{"formula": "cubic diamond (C)", "case": "O–Sn defect pair (O_C–Sn_C), charge -2, C1 but nearly Cs symmetry, local vibrational mode: the only one found about its light atoms, mainly a stretch of C-O", "xc": "PBEsol at r2SCAN's lattice", "harmonic frequency ω [cm-1]": 1614}
{"formula": "gas-phase dissociation YCl2(OtBu) → YCl2 + OtBu", "xc": "r2SCAN-D4//ωB97X-D3(BJ)", "remark": "not checked against measurements", "bond dissociation energy (BDE) at 0 K [eV]": 4.99}